{"compound": "gamma-Nb4N3", "space_group": "I4/mmm", "system": "Cr substituting for Nb (5-fold site), 1 in 20", "method": "r2SCAN meta-GGA", "lattice constant a [Å]": 4.381, "lattice constant c [Å]": 8.615, "mean distance from the doped site to its 5 nearest neighbours [Å]": 2.107, "change in volume per atom [%]": -0.690}
{"compound": "TiTaWRu", "space_group": "P4mm", "method": "r2SCAN meta-GGA", "lattice constant a [Å]": 3.149, "lattice constant c [Å]": 6.348}
{"compound": "Ti2CuH2", "space_group": "I4/mmm", "method": "DFT (PBEsol)", "computed band gap [eV]": 0.00}
{"compound": "YIr2P2", "space_group": "P4/nmm", "system": "(100) surface, 6.1 Å film", "method": "r2SCAN meta-GGA", "surface energy [J/m²]": 1.38}
{"compound": "Pt4S4Se3Te", "space_group": "Pm", "system": "Bi at the S position (Bi_S) (site 3 of 4), 1 in 8", "method": "HSEsol", "density of states within about 0.4 eV of the Fermi level [states/eV per atom]": 0.183}
{"compound": "L12 MnNi3", "space_group": "Pm-3m", "system": "Si substituting for Ni, 1 in 24", "method": "DFT (PBEsol)", "remark": "doubtful", "substitution energy [eV]": -1.61}
{"compound": "Cr3Si-type V3Ni", "system": "Zr at the vanadium position (Zr_V), 1 in 24", "method": "HSE06 hybrid DFT", "density of states within about 0.4 eV of the Fermi level [states/eV per atom]": 0.775}
{"compound": "Cr5Te6Se2", "space_group": "C2/m", "system": "Mn at the Cr position (Mn_Cr) (next to 1 Cr, 1 Se and 5 Te), 1 in 10", "method": "r2SCAN meta-GGA", "lattice constant a [Å]": 12.37, "lattice constant b [Å]": 7.809, "lattice constant c [Å]": 8.998, "mean distance from the doped site to its 7 nearest neighbours [Å]": 2.782, "change in volume per atom [%]": 0.278}
{"compound": "NaAuC2", "space_group": "P4/mmm", "method": "SOGGA", "bulk modulus [GPa]": 53}
{"compound": "Ni2CuAl5", "space_group": "R3m", "system": "neutral Al vacancy (V_Al) (site 2 of 5), 32-atom cell", "method": "BEEF-vdW", "density of states within about 0.4 eV of the Fermi level [states/eV per atom]": 0.483}
{"compound": "UO2F2 (uranyl fluoride)", "space_group": "R-3m", "system": "sheet, 3 layers", "method": "r2SCAN+rVV10+SOC", "cleavage energy [J/m²]": 0.22}
{"compound": "BaMoF6", "space_group": "R-3m", "method": "PBEsol+SOC", "largest spin moment on one atom [μB]": 1.660, "largest orbital moment on one atom, in size [μB]": 0.681}
{"compound": "Hf2Zr2Co2In5", "space_group": "P2/m", "system": "neutral Zr self-interstitial (Zr_i), 33-atom cell", "method": "r2SCAN meta-GGA", "remark": "doubtful: a label or description may not fit the structure that was computed", "largest shift of a host atom [Å]": 2.404}
{"compound": "Mg13Mn", "space_group": "C2/m", "system": "(110) face, 14.2 Å film", "method": "DFT-LDA", "remark": "not the ground state", "work function [eV]": 3.17}
{"compound": "Ti3Co3Pt2Al2", "space_group": "C2/m", "method": "PET-OMat-S (machine-learned potential)", "bulk modulus [GPa]": 162}
{"compound": "ScHf4Rh5", "space_group": "P4/mmm", "system": "(101) face, 12.6 Å film", "method": "DFT (PBEsol)", "work function [eV]": 3.90}